DFT results

formula & symmetry & system & functional & remark & result \\
\hline
MoPt2 & Immm & - & PBEsol + Boltzmann transport & the same calculation in r2SCAN missed its lab check; the lattice has imaginary phonons at 295 K in one or more functionals & electron mean free path at 295 K, as ρλ over the phonon-limited resistivity (along a) 5.73 nm; electron mean free path at 295 K, as ρλ over the phonon-limited resistivity (along b) 6.40 nm; electron mean free path at 295 K, as ρλ over the phonon-limited resistivity (along c) 6.06 nm; current-weighted electron mean free path at 295 K (along a) 8.23 nm; current-weighted electron mean free path at 295 K (along b) 6.92 nm; current-weighted electron mean free path at 295 K (along c) 6.78 nm \\
a-Si₂N₂O surface with 1.7 NH₂ nm⁻², 3.4 OH nm⁻² and 3.4 NH nm⁻² & - & reaction O-H* + RuO4 → O-RuO3(OH)*, in-plane cell area 1.18 nm², pressure of the gas 10 Pa & transition-state theory on HSE06-D3(BJ)//r2SCAN+rVV10 & r2SCAN+rVV10 missed its lab check on sticking probabilities; an electron probably moves on adsorption; its edge-sharing tetrahedra may be unusually reactive; its electronic state is in doubt; one patch of a glass that a learned potential made; the product can fall back, so it assumes a further step that takes 1 s; the slab has a lower form & log10 of the net rate per site in s⁻¹, ignoring competing reactions (150 °C) -17.5; log10 of the net rate per site in s⁻¹, ignoring competing reactions (250 °C) -16.7; log10 of the net rate per site in s⁻¹, ignoring competing reactions (350 °C) -16.1; log10 of the net rate per site in s⁻¹, ignoring competing reactions (450 °C) -15.7 \\
wurtzite gallium nitride & P6₃mc, #186 & Gd_Ga, electrically neutral, 1x10^20 defects/cc & r2SCAN + T-matrix and Boltzmann transport & this method missed its lab check & mean phonon-defect scattering rate (1 THz) 0.32 ns⁻¹; mean phonon-defect scattering rate (1.5 THz) 2.5 ns⁻¹; mean phonon-defect scattering rate (2 THz) 18 ns⁻¹; mean phonon-defect scattering rate (3 THz) 220 ns⁻¹; mean phonon-defect scattering rate (4 THz) 60 ns⁻¹; mean phonon-defect scattering rate (6 THz) 40 ns⁻¹ \\
gas-phase ligand exchange between TiF₄ and AlH₃ to form TiHF₃ and AlH₂F & - & - & transition-state theory with Eckart tunneling on r2SCAN-D4//ωB97X-D3(BJ) & not checked against measurements; in ωB97M-V at 300 °C it's limited by collisions, so only an upper bound; overstated, as the saddle lies below the reactants & log10 of the rate constant in cm³ molecule⁻¹ s⁻¹ (100 °C, high-pressure limit) -11.0; log10 of the rate constant in cm³ molecule⁻¹ s⁻¹ (200 °C, high-pressure limit) -10.3; log10 of the rate constant in cm³ molecule⁻¹ s⁻¹ (300 °C, high-pressure limit) -9.9; log10 of the rate constant in cm³ molecule⁻¹ s⁻¹ (400 °C, high-pressure limit) -9.7 \\
bare W(110) & - & Cl atom (in Cl4Ta; bonded to Ta) of reacted TaCl5 (split into Cl4Ta (on W) and Cl (on W)), coverage 0.88 per nm² & r2SCAN+rVV10 & other products may be lower & bond length Cl-Ta 2.30 Å; height above the adsorbate-free surface's top heavy atom 3.7 Å \\
RuAl (ruthenium aluminide) & Pm3̄m, #221 & one F atom captured by the Ru monovacancy, F coordinated by 2 Al and 2 Ru, vacancy formation energy included, F from HF releasing H₂, removed Ru referenced to elemental Ru & r2SCAN+rVV10 on rescaled r2SCAN geometries & not checked against measurements & solution energy (without zero-point energy) 2.49 eV; solution energy (with zero-point energy from r2SCAN) 2.42 eV \\
fluorinated monoclinic ZrO2(001), with 7.5 bridging F per nm² & - & recoil ejection of O from the surface, kick along the outward normal to the O atom, which has 2 O-Zr bonds to the surface and lies 0.22 Å below the highest atom, 1.07 nm² cell at 0 K, one trajectory after a recoil of 10.43 eV & r2SCAN molecular dynamics & - & force pulling the O back (at 4.94 fs) 5.70 eV/Å; force pulling the O back (at 10.75 fs) 6.13 eV/Å; force pulling the O back (at 16.94 fs) 2.33 eV/Å; force pulling the O back (at 25.94 fs) 1.90 eV/Å; force pulling the O back (at 36.87 fs) 1.16 eV/Å; force pulling the O back (at 49.99 fs) 0.66 eV/Å \\
amorphous InGaZnO4 of low density (4.75 g/cm³) & - & Zn atom (bonded to 4 O; 3.82 Å from the defect) at interstitial H (charge -1; as H on metal; nearest metals In at 1.8 Å, Ga at 3.0 Å, Ga at 3.0 Å, In at 3.0 Å and Zn at 3.1 Å) & r2SCAN & such values missed their lab check; a learned potential made the glass; usually not the lowest form at this charge; the sign means little, as η is near 1 & quadrupole coupling C_Q of ⁶⁷Zn 24.7 MHz; field-gradient asymmetry η 0.92 \\